Calculated properties

Zr2Be2Pb [P4/mbm] was studied in r2SCAN meta-GGA, where its mass per unit volume equals 7.94 g cm⁻³, its energy relative to competing phases equals 102 meV/atom, its E_coh equals 4.61 eV per atom and its DOS at E_F equals 0.51 per eV per atom. Cs3IrF7 [P4/mbm] was studied in r2SCAN meta-GGA, where its mass per unit volume equals 5.32 g cm⁻³, its energy relative to competing phases equals 1 meV/atom and its E_coh equals 3.91 eV per atom. Within r2SCAN+rVV10, orthorhombic rubidium mercury selenide (Rb2Hg3Se4) [Ibam] is found to have a mass per unit volume of 6.61 g cm⁻³, an energy relative to competing phases of -43 meV/atom and an E_coh of 2.33 eV per atom. Within r2SCAN meta-GGA, hexagonal strontium cobalt oxide (SrCo6O11) [P6_3/mmc] is found to have a mass per unit volume of 6.09 g cm⁻³, an energy relative to competing phases of -4 meV/atom and an E_coh of 4.94 eV per atom. Within r2SCAN+rVV10, rhombohedral CdCl2 (cadmium dichloride) [R-3m] is found to have a mass per unit volume of 4.11 g cm⁻³, an energy relative to competing phases of -123 meV/atom and an E_coh of 2.75 eV per atom. As measured, it has a density of 4.047 g/cm³ (C19) and a cohesive energy of 2.53 eV per atom. Within r2SCAN+rVV10, monoclinic copper telluride (Cu2Te3) [C2/m] is found to have a mass per unit volume of 6.63 g cm⁻³, an energy relative to competing phases of 59 meV/atom, an E_coh of 3.13 eV per atom and a DOS at E_F of 0.36 per eV per atom. Within r2SCAN meta-GGA, monoclinic aluminum vanadium oxide (Al2VO5) [C2/c] is found to have a mass per unit volume of 4.18 g cm⁻³, an energy relative to competing phases of 47 meV/atom and an E_coh of 6.27 eV per atom. Within rev-vdW-DF2, trigonal Bi2Ge2Te5 is found to have a mass per unit volume of 7.09 g cm⁻³ and an energy relative to competing phases of 8 meV/atom. When it is measured, the density is 7.17 g/cm³ (trigonal, 293 K, from X-ray cell). Within r2SCAN meta-GGA, triclinic barium niobium oxide (Ba9Nb10O30) [P-1] is found to have a mass per unit volume of 6.46 g cm⁻³, an energy relative to competing phases of -2 meV/atom, an E_coh of 6.55 eV per atom and a DOS at E_F of 0.24 per eV per atom. triclinic Bi7OsSb24S48 [P1] was studied in r2SCAN+rVV10, where its mass per unit volume equals 5.11 g cm⁻³, its energy relative to competing phases equals 51 meV/atom and its E_coh equals 3.32 eV per atom. CsI3 [Pnma] was studied in r2SCAN+rVV10, where its mass per unit volume equals 4.59 g cm⁻³, its energy relative to competing phases equals -13 meV/atom and its E_coh equals 2.24 eV per atom. As measured, CsI3 (Pnma) has a density of 4.47 g/cm³. Within r2SCAN meta-GGA, β-lithium orthophosphate is found to have a mass per unit volume of 2.51 g cm⁻³, an energy relative to competing phases of -151 meV/atom and an E_coh of 5.02 eV per atom. In the lab, it shows a density of 2.48 g/cm³ (lithiophosphate, X-ray). KAlO2 [Fd-3m] was studied in r2SCAN+rVV10, where its mass per unit volume equals 2.58 g cm⁻³, its energy relative to competing phases equals 90 meV/atom and its E_coh equals 5.35 eV per atom. Within r2SCAN meta-GGA, stumpflite (PtSb) is found to have a mass per unit volume of 12.55 g cm⁻³, an energy relative to competing phases of 10 meV/atom and a DOS at E_F of 0.43 per eV per atom. Within r2SCAN meta-GGA, PrGd7Ga8O24 [Cm] is found to have a mass per unit volume of 8.03 g cm⁻³ and an energy relative to competing phases of 24 meV/atom. Within r2SCAN+rVV10, monoclinic sodium thallium sulfide (NaTlS3) [Cm] is found to have a mass per unit volume of 4.26 g cm⁻³, an energy relative to competing phases of 53 meV/atom and an E_coh of 3.05 eV per atom. luzonite Ga3AlAs4 [P-43m] was studied in r2SCAN+rVV10, where its mass per unit volume equals 4.93 g cm⁻³, its energy relative to competing phases equals 3 meV/atom and its E_coh equals 3.61 eV per atom. Within r2SCAN+rVV10, cubic Mg-In compound MgIn3 [Pm-3m] is found to have a mass per unit volume of 6.41 g cm⁻³, an E_coh of 2.51 eV per atom and a DOS at E_F of 0.318 per eV per atom. trigonal AgIn11(PF6)12 [P-3m1] was studied in r2SCAN meta-GGA, where its mass per unit volume equals 3.64 g cm⁻³, its energy relative to competing phases equals 43 meV/atom and its E_coh equals 3.99 eV per atom. CdIn2SnO6 [R3] was studied in r2SCAN meta-GGA, where its mass per unit volume equals 7.19 g cm⁻³, its energy relative to competing phases equals 22 meV/atom and its E_coh equals 4.32 eV per atom. ordoñezite (zinc antimonate) was studied in r2SCAN meta-GGA, where its mass per unit volume equals 6.60 g cm⁻³, its energy relative to competing phases equals -117 meV/atom and its E_coh equals 4.23 eV per atom. Experimentally, ZnSb2O6 (P42/mnm) has a density of 6.73 g/cm³ (ordoñezite, calculated from X-ray cell). triclinic Cu20NbO12(AsO4)7 [P1] was studied in r2SCAN+U, where its mass per unit volume equals 5.30 g cm⁻³ and its energy relative to competing phases equals 21 meV/atom. Within r2SCAN meta-GGA, triclinic calcium zirconium titanium oxide (CaZrTi2O7) [P-1] is found to have a mass per unit volume of 4.44 g cm⁻³, an energy relative to competing phases of -6 meV/atom and an E_coh of 6.87 eV per atom. Within r2SCAN+rVV10, KFeAs2O7 [P-1] is found to have a mass per unit volume of 3.88 g cm⁻³, an energy relative to competing phases of -19 meV/atom and an E_coh of 4.53 eV per atom. In the lab, it shows a density of 3.799 g/cm³ (single crystal, calculated from X-ray cell, X-ray diffraction). orthorhombic Ca-Pt-Sn compound CaPtSn [Pnma] was studied in r2SCAN meta-GGA, where its mass per unit volume equals 8.76 g cm⁻³, its energy relative to competing phases equals -81 meV/atom, its E_coh equals 4.66 eV per atom and its DOS at E_F equals 0.38 per eV per atom. Within r2SCAN+rVV10, tetragonal Ti-Ta-Re compound TiTa6Re5 [P4/mmm] is found to have a mass per unit volume of 17.70 g cm⁻³, an energy relative to competing phases of -1 meV/atom, an E_coh of 8.38 eV per atom and a DOS at E_F of 0.29 per eV per atom. Within r2SCAN meta-GGA, monoclinic Rb2Ti4O9 (rubidium tetratitanate) [C2/m] is found to have a mass per unit volume of 4.01 g cm⁻³, an energy relative to competing phases of -7 meV/atom and an E_coh of 6.16 eV per atom. Within r2SCAN+rVV10, orthorhombic SrSbF5 [Pbcm] is found to have a mass per unit volume of 4.79 g cm⁻³, an energy relative to competing phases of -38 meV/atom and an E_coh of 4.62 eV per atom. Within r2SCAN+U, Ca8La8Co7MnNb8O48 [P1] is found to have a mass per unit volume of 5.68 g cm⁻³ and an energy relative to competing phases of 1 meV/atom. Within r2SCAN meta-GGA, NiSi2 [Fm-3m] is found to have a mass per unit volume of 4.89 g cm⁻³, an energy relative to competing phases of -30 meV/atom, an E_coh of 5.01 eV per atom and a DOS at E_F of 0.27 per eV per atom. As measured, it has a density of 4.83 g/cm³ (cubic, 298 K). Within r2SCAN meta-GGA, orthorhombic vanadium nickel silicide (VNiSi) [Pnma] is found to have a mass per unit volume of 6.25 g cm⁻³, an energy relative to competing phases of -51 meV/atom, an E_coh of 5.28 eV per atom and a DOS at E_F of 0.24 per eV per atom. Within r2SCAN meta-GGA, hexagonal cadmium zirconium nitride (CdZr3N2) [P6_3/mmc] is found to have a mass per unit volume of 7.27 g cm⁻³, an E_coh of 5.95 eV per atom and a DOS at E_F of 0.357 per eV per atom.